Simulation summary

B3LYP-D4/C-PCM with no outer waters predicts that the neutral complex [B(C4H4O6)(OH)] in water (trigonal planar, singlet, ligand bound by 2 alcohol O, protonated at carboxyl O ×2; ligand, in any protonation state: L-tartrate) has a bond length from B to the ligand's alcohol O of 1.381 Å and a B–OH bond length of 1.348 Å.